the gas-phase ligand exchange Ru(acac)2(CO)2 + SiH2I2 → Ru(acac)I(CO)2 + SiH2IOC(CH3)(CHC(CH3)(O)) (acac: acetylacetonate) was studied in ωB97X-D3(BJ), where its first reactant's reacting Ru–O bond length equals 2.05 Å, its Mayer bond order (MBO) of the reactive Ru–O bond in the first reactant equals 0.96, its Hirshfeld partial charge on the Ru atom of the first reactant equals 0.45 e, its d(Si–I) of the reacting bond in the second reactant equals 2.41 Å, its Mayer bond order of the reacting Si-I bond in the second reactant equals 1.18 and its silicon partial charge in reactant 2 (Hirshfeld scheme) equals 0.24 e.
The ligand transfer F* + GaCl3 → Cl* + GaFCl2, which hands Cl to a top Hf atom (originally bonded to 5 F and 1 O) on amorphous HfO2 (6.7 F nm⁻²) (1.19 nm^2 surface supercell) was studied in rev-vdW-DF2//r2SCAN+rVV10 (remark: r2SCAN+rVV10 missed its lab check on barriers; a higher saddle may lie on the way; a lower path may exist; a more strongly bound state lies off this path; one patch of a glass that a learned potential made; the barrier may be largely the molecule's release from another site; the surface is metastable, as it has a lower form), where its max_(i<j) (Ej − Ei) along the reaction path, including desorption equals 1.83 eV.
Within r2SCAN-D4/SMD//B3LYP-D4, the aqueous cleavage of the Si-N bond of Si(SiH3)3-NHSiH3 (a cluster model of silicon-rich nitride) by HF with H3O⁺ (3 additional explicit water molecules, 1 M preassociated etchant, associative pathway) (remark: this method missed its lab check; no saddle was found, so a constrained structure stands in for it) is found to have a free energy of the second transition state (Si–N bond breaking) relative to the isolated reactants at 25 °C of 12.9 kJ mol⁻¹.
Within rev-vdW-DF2, CHCCHCCH adsorbed on Ir(100) is found to have a shortest C–Ir bond length between adsorbate and surface of 2.05 Å, a carbon–hydrogen bond length in the adsorbate of 1.10 Å and a maximum C–C bond distance in the adsorbate of 1.48 Å.
gaseous SeF2 (name: selenium difluoride) was studied in binary-encounter-Bethe (BEB) theory on G0W0 levels//ωB97X-D3(BJ) (remark: not checked against measurements), where its total electron-impact ionization cross section Q_ion(70 eV) equals 5.80 Å², its total electron-impact ionization cross section Q_ion(100 eV) equals 5.94 Å², its total electron-impact ionization cross section Q_ion(200 eV) equals 5.11 Å², its total electron-impact ionization cross section Q_ion(500 eV) equals 3.22 Å² and its total electron-impact ionization cross section Q_ion(1000 eV) equals 2.01 Å².
Within rev-vdW-DF2//r2SCAN+rVV10, the etch step (*Ge)SiH2(OH) → *GeH + SiH(OH)(g) (SiH(OH) leaving) on H-terminated Ge(111) (one H per surface Ge atom) (supercell cross-section 1.25 nm²) (remark: r2SCAN+rVV10 missed its lab check on barriers; the products lie above the transition state; the saddle covers only part of the step) is found to have an activation energy barrier of 1.91 eV and a ΔE_overall (maximum of later-state minus earlier-state energy, incl. desorption) of 2.29 eV.
Within HSE06 on r2SCAN geometries, an O atom (bonded to 2 In and 1 Ga; to 3 In and 1 Ga without the defect; 3.24 Å from the defect) at an O vacancy (charge 0; the missing O was bonded to 3 In; nearest metals In at 2.1 Å, In at 2.2 Å, In at 2.8 Å, In at 3.6 Å and In at 3.6 Å) in amorphous phase of In-Ga-Zn-O with 10:1:1 cation stoichiometry (remark: such values missed their lab check; a learned potential made the glass; it may ionize in a larger cell; includes a lasting rearrangement of the glass) is found to have a ¹⁷O QCC (C_Q) of 5.72 MHz.
one Br atom on free-standing graphene with a four-atom hole (one C and its three neighbours) was studied in rev-vdW-DF2 on r2SCAN+rVV10 geometries (remark: barely checked against measurements), where its BE at the most stable site (vs. gas-phase atom, positive if bound) equals 1.38 eV, its adsorption energy vs ½ Br2 at the lowest-energy site equals -0.15 eV and its change in adsorption energy from the pristine sheet to the deepest site, negative if more strongly bound equals -0.52 eV.